Simulation summary

[r2SCAN+rVV10] one Pt atom on suspended single-layer 1T-PtSe2 with a closest-spaced pair of V_Se, one per face, relaxed adsorbed position, 46 atoms per periodic cell of the sheet: highest filled level relative to the vacuum (on the atom's side) = -5.52 eV, lowest empty level relative to the vacuum (on the atom's side) = -4.69 eV
[r2SCAN+rVV10] individual Mo atom on a free-standing 1H-WSe2 membrane with a single-atom W vacancy, relaxed adsorption geometry, approach from above, periodic sheet of 80 atoms: highest filled level relative to the vacuum (on the atom's side) = -4.77 eV, lowest empty level relative to the vacuum (on the atom's side) = -4.21 eV
[HSE06+rVV10 on r2SCAN+rVV10 geometries] Nb adatom on free-standing h-BN monolayer containing a four-atom nanopore (one N and its three nearest neighbours) with O in place of its 6 rim atoms, relaxed adsorbed position, 68 atoms per periodic cell of the sheet: highest filled level relative to the vacuum (on the atom's side) = -3.31 eV, lowest empty level relative to the vacuum (on the atom's side) = -1.60 eV
[HSE06+rVV10 on r2SCAN+rVV10 geometries] one V atom on defect-free freestanding single-layer InSe, relaxed adsorbed position, 64 atoms per periodic cell of the sheet (remark: the spin state depends on the k-mesh): highest filled level relative to the vacuum (on the atom's side) = -4.06 eV, lowest empty level relative to the vacuum (on the atom's side) = -3.85 eV
[HSE06+rVV10 on r2SCAN+rVV10 geometries] Na/h-BN free-standing monolayer with a pentagon-heptagon grain boundary, tilt angle 21.8°, homoelemental N-N bonds (one Na atom), relaxed adsorption geometry, approach from above, periodic sheet of 96 atoms (remark: the cell has a second, opposite boundary): highest filled level relative to the vacuum (on the atom's side) = -3.24 eV, lowest empty level relative to the vacuum (on the atom's side) = -1.95 eV
[HSE06+rVV10 on r2SCAN+rVV10 geometries] one Al atom on free-standing monolayer 1H-MoS2 with two S vacancies, one in each face and as close as they can be, at 2% biaxial tension, where it lands, in a periodic sheet of 79 atoms: highest filled level relative to the vacuum (on the atom's side) = -5.87 eV, lowest empty level relative to the vacuum (on the atom's side) = -4.73 eV
[HSE06+rVV10 on r2SCAN+rVV10 geometries] one Bi atom on free-standing monolayer h-BN with a single N vacancy, where it lands from above, in a periodic sheet of 71 atoms: highest filled level relative to the vacuum (on the atom's side) = -5.80 eV, lowest empty level relative to the vacuum (on the atom's side) = -1.86 eV
[r2SCAN+rVV10] one Sn atom on free-standing monolayer 1H-MoSe2 with one Mo vacancy, where it lands, in a periodic sheet of 80 atoms: highest filled level relative to the vacuum (on the atom's side) = -5.10 eV, lowest empty level relative to the vacuum (on the atom's side) = -4.75 eV